DFT results

We ran r²SCAN on ordered Hf$_{0.5}$Ti$_{0.5}$O$_{2}$(001) in C2/m (film 12.9 angstroms in thickness) and found that its calculated E$_{g}$ is 3.59 eV. Experimentally, Hf0.5Ti0.5O2 (orthorhombic, Pbcn) has an optical gap of 3.42 eV (film, as deposited, indirect allowed transition, XPS Hf:Ti 0.48:0.52, optical absorption).